LaPtAs (I41md), (110) surface, 8.9 Å film
functional: DFT-HSE06
valence band maximum below the vacuum level: 3.85 eV

SiAs2, neutral Si vacancy (site 2 of 2) in a sheet, 48-atom cell
functional: DFT (LDA)
valence band maximum below the vacuum level: 5.36 eV

Cs2ScCoBr6 (10-10) surface (P-3m1), 13.1 Å film
functional: DFT-HSE06
valence band maximum below the vacuum level: 4.17 eV

PbCdBr2I2 (C2/m), free-standing 2D crystal, 4 layers
functional: r2SCAN+rVV10
valence band maximum below the vacuum level: 6.68 eV

Cs2TlCl5 (I4mm), (100) surface, 19.3 Å film
functional: DFT-PBEsol
valence band maximum below the vacuum level: 7.21 eV

SrH4N2 (110) surface (I41/amd), 5.8 Å film
functional: DFT-r2SCAN
valence band maximum below the vacuum level: 4.31 eV

PbMn2Cl6 (11-20) surface (P-31m), 6.4 Å film
functional: r2SCAN+rVV10
valence band maximum below the vacuum level: 6.57 eV

ordered K0.5Na0.5GeAs, thin (11-20)-oriented layer, about 8 Å thick, with Ag for the outermost Na
functional: HSE12s
remark: doubtful: the cells may differ in a second way, such as a distortion that only some of them made, so their differences needn't come from the stated change
valence band maximum below the vacuum level: 3.61 eV

ZnWO4 (P21/c), (010) surface, 4.7 Å film
functional: DFT-PBEsol
valence band maximum below the vacuum level: 7.22 eV

ordered InCl0.6I0.4 (100) surface (C2/m), 19.0 Å film
functional: DFT-HSE06
valence band maximum below the vacuum level: 5.48 eV

WSnS3Te (010) surface (Imm2), 8.7 Å film
functional: DFT-PBEsol
valence band maximum below the vacuum level: 4.79 eV

BaAuSbTe3 (010) surface (P21/m), 8.9 Å film
functional: vdW-DF2
valence band maximum below the vacuum level: 4.67 eV

ordered Hf0.2Zr0.8Se2 (C2/m), free-standing 2D crystal, 2 layers
functional: rVV10
valence band maximum below the vacuum level: 5.71 eV

LiSnBr3, neutral Li vacancy in a sheet, 20-atom cell
functional: r2SCAN+D3(BJ)
remark: doubtful
valence band maximum below the vacuum level: 6.00 eV

RbAgF2 (10-10) surface (R-3m), 7.1 Å film
functional: DFT-r2SCAN
valence band maximum below the vacuum level: 5.24 eV

rock-salt strontium polonide (110) surface, 11.9 Å film
functional: DFT-r2SCAN
valence band maximum below the vacuum level: 4.07 eV

MgSn2O3 (Pmmn), free-standing 2D crystal, 2 layers
functional: r2SCAN+D3(BJ)
valence band maximum below the vacuum level: 4.59 eV

RbMoPO5Cl (100) surface (P4/nmm), 6.5 Å film
functional: DFT (LDA)
valence band maximum below the vacuum level: 4.46 eV

SnSSe (P2/m), free-standing 2D crystal, 2 layers
functional: HSE06+D3
valence band maximum below the vacuum level: 6.72 eV

CaAl2Se4 (100) surface (I422), 7.4 Å film
functional: WC
valence band maximum below the vacuum level: 6.21 eV

VSiO3, thin (001)-oriented layer, about 10 Å thick (on the ordered crystal's own axes), with S for the outermost O
functional: DFT-r2SCAN
valence band maximum below the vacuum level: 4.07 eV

Ge3Si2C (11-20) surface (P3m1), 3.7 Å film
functional: DFT-HSE06
valence band maximum below the vacuum level: 5.22 eV

UPO4Cl (001) surface (Cmcm), 3.5 Å film
functional: DFT-r2SCAN
valence band maximum below the vacuum level: 5.86 eV

scheelite-type scandium vanadate (001) surface (I41/a), 10.5 Å film
functional: r2SCAN+D3(BJ)
valence band maximum below the vacuum level: 8.12 eV

MgAcReO6 (11-20) surface (P312), 7.9 Å film
functional: DFT-PBEsol
valence band maximum below the vacuum level: 6.38 eV

Na2CrF4 (010) surface (P21/c), 4.7 Å film
functional: SCAN+rVV10
valence band maximum below the vacuum level: 3.44 eV

La2STe2 (010) surface (Cmc21), 8.8 Å film
functional: DFT-HSE06
valence band maximum below the vacuum level: 4.44 eV

ordered Cd0.2Hg0.8Se0.4Te0.6 (11-20) surface (R3m), 6.8 Å film
functional: DFT-HSE06
valence band maximum below the vacuum level: 5.58 eV

Cs2AuMnBr6 (100) surface (I4/mmm), 7.7 Å film
functional: HISS
valence band maximum below the vacuum level: 7.57 eV

stannous bromide (SnBr2) (P63/m), (0001)-oriented surface, 8.8 Å film
functional: DFT-r2SCAN
valence band maximum below the vacuum level: 6.55 eV

Sc2In2GaN5 (C2/m), (110) surface, 12.1 Å film
functional: DFT-PBEsol
valence band maximum below the vacuum level: 4.27 eV

InCrS3, neutral Cr antisite on the In site in a sheet, 20-atom cell
functional: DFT (LDA)
remark: doubtful
valence band maximum below the vacuum level: 5.98 eV